First-principles data

At the r²SCAN level, gallium(III) arsenide (remark: signs depend on the cell's orientation) shows a r41 (ionic) of 1.01 pm/V.
According to r²SCAN, Pu2C3-type diyttrium tricarbide (remark: has imaginary modes) has a most negative vibrational frequency of the lattice of -93 cm-1.